Simulation summary

Task: estimate the GGA-PBE result for tetragonal ZnCdAl [P4mm, #99].
Answer: density of states within about 0.2 eV of the Fermi level 0.282 states/eV per atom and mean Fermi velocity 10.51 10⁵ m/s